Simulation summary

With GGA-PBE, we obtain for a neutral vanadium monovacancy (v_V) in MgCu2-type V2Zr (24-atom cell) a density of states within about 0.4 eV of the Fermi level of 1.622 states/eV per atom. Calculations on Rh3Se8 (R-3, no. 148) with r²SCAN yield a density of states within about 0.4 eV of the Fermi level of 0.278 states/eV per atom.